{"formula": "GaN", "case": "Ni_i migration, path: the lowest for long-range travel within one plane, charge +2", "xc": "r2SCAN meta-GGA", "remark": "a rival form or path lies close; the supercell may bias an open shell's anisotropy; it may have changed its form; not checked against measurements", "activation energy for migration under -2% biaxial strain in the (001) plane [eV]": 1.584}